Simulation summary

At the LDA level, tetragonal Sc2O (I41/amd) shows a density of states N(E) averaged over approximately EF ± 0.2 eV of 0.794 states/eV per atom.
According to rVV10, a 2D sheet of rhombohedral GeTiSe3 (R-3) (1-layer) has a density of states N(E) averaged over approximately EF ± 0.2 eV of 0.591 states/eV per atom, a spin polarisation near the Fermi level of 51.67 % and a largest on-site spin moment of 0.251 Bohr magnetons.
According to HSE06, a (11-20)-oriented rhombohedral Ge2Si7C surface (R3m) (7.5 Å thick film) has a density of states N(E) averaged over approximately EF ± 0.2 eV of 0.197 states/eV per atom.
According to r²SCAN, a (10-10)-oriented trigonal SrAu2AgZn2 surface (P-3m1) (3.9 Å thick film) (remark: doubtful) has a density of states N(E) averaged over approximately EF ± 0.2 eV of 0.215 states/eV per atom.
At the LDA level, a (110)-oriented tetragonal ZrTi2Mn surface (P4/mmm) (8.5 Å thick film) shows a density of states N(E) averaged over approximately EF ± 0.2 eV of 1.232 states/eV per atom.
At the r²SCAN+SOC level, monoclinic TaNb6Mo2 (C2/m) shows a density of states N(E) averaged over approximately EF ± 0.2 eV of 1.039 states/eV per atom.
At the rev-vdW-DF2 level, a (010)-oriented orthorhombic Ta2Pd surface (Fmmm) (12.8 Å thick film) shows a density of states N(E) averaged over approximately EF ± 0.2 eV of 0.844 states/eV per atom.
According to HSE06, a 2D sheet of monoclinic Nb4GeSe8 (C2/m) (1-layer) has a density of states N(E) averaged over approximately EF ± 0.2 eV of 0.375 states/eV per atom.
According to rVV10, a (101)-oriented tetragonal NbIr surface (P4/mmm) (4.6 Å thick film) (remark: doubtful: the cells may differ in a second way, such as a distortion that only some of them made, so their differences needn't come from the stated change) has a density of states N(E) averaged over approximately EF ± 0.2 eV of 0.879 states/eV per atom.
According to GGA-PBEsol, a (110)-oriented tetragonal TaNi2Al3 surface (P4/mmm) (8.1 Å thick film) has a density of states N(E) averaged over approximately EF ± 0.2 eV of 0.608 states/eV per atom.
According to r²SCAN+rVV10, Y3CoAl3Sn2 (P-62m) has a density of states N(E) averaged over approximately EF ± 0.2 eV of 0.317 states/eV per atom.
According to v2-sregTM, tetragonal SnTe3 (P4/nmm) has a density of states N(E) averaged over approximately EF ± 0.2 eV of 0.450 states/eV per atom.
At the GGA-PBEsol level, a (010)-oriented orthorhombic Sc5Bi surface (Cmmm) (13.9 Å thick film) shows a density of states N(E) averaged over approximately EF ± 0.2 eV of 2.092 states/eV per atom.
According to r²SCAN+rVV10, a (010)-oriented monoclinic AuNi3Sn3 surface (Cm) (10.0 Å thick film) has a density of states N(E) averaged over approximately EF ± 0.2 eV of 0.603 states/eV per atom.
At the r²SCAN level, a (100)-oriented tetragonal VFePtPd surface (I-4m2) (5.6 Å thick film) (remark: doubtful) shows a density of states N(E) averaged over approximately EF ± 0.2 eV of 0.926 states/eV per atom, a spin polarisation near the Fermi level of -17.46 % and a largest on-site spin moment of 3.283 Bohr magnetons.
According to GGA-PBEsol, a (11-20)-oriented rhombohedral BaPdGe2 surface (R-3m) (6.4 Å thick film) (remark: doubtful) has a density of states N(E) averaged over approximately EF ± 0.2 eV of 0.648 states/eV per atom.
At the r²SCAN level, tetragonal Nb4Sn3 (I4/mmm) shows a density of states N(E) averaged over approximately EF ± 0.2 eV of 0.613 states/eV per atom.
According to GGA-PBEsol, a (0001)-oriented film of Pt2Cu (thickness ≈ 13 Å, Pd substituted for the outermost Pt) has a density of states N(E) averaged over approximately EF ± 0.2 eV of 0.968 states/eV per atom.
At the GGA-PBEsol level, a (111)-oriented fcc neptunium dihydride surface (8.9 Å thick film) (remark: not the ground state) shows a density of states N(E) averaged over approximately EF ± 0.2 eV of 1.550 states/eV per atom, a spin polarisation near the Fermi level of 81.56 % and a largest on-site spin moment of 3.024 Bohr magnetons.
According to GGA-PBEsol, a (100)-oriented orthorhombic Hf2TaNbO8 surface (Cmm2) (10.2 Å thick film) (remark: doubtful: a label or description may not fit the structure that was computed) has a density of states N(E) averaged over approximately EF ± 0.2 eV of 0.462 states/eV per atom.
According to r²SCAN+rVV10, a (100)-oriented tetragonal ScRuCoP2 surface (I-4m2) (3.8 Å thick film) (remark: doubtful) has a density of states N(E) averaged over approximately EF ± 0.2 eV of 0.412 states/eV per atom.
At the r²SCAN+rVV10 level, a (100)-oriented monoclinic Co2PtNi3Al6 surface (P2/m) (12.2 Å thick film) shows a density of states N(E) averaged over approximately EF ± 0.2 eV of 0.384 states/eV per atom, a spin polarisation near the Fermi level of -9.30 % and a largest on-site spin moment of 1.318 Bohr magnetons.
According to HSE06, the (110) surface of IrRhGe4 (I41/amd) (4.2 Å film) has a density of states N(E) averaged over approximately EF ± 0.2 eV of 0.354 states/eV per atom.
At the HSE06 level, a (100)-oriented orthorhombic LaRhSn2 surface (Cmcm) (4.5 Å thick film) shows a density of states N(E) averaged over approximately EF ± 0.2 eV of 0.424 states/eV per atom.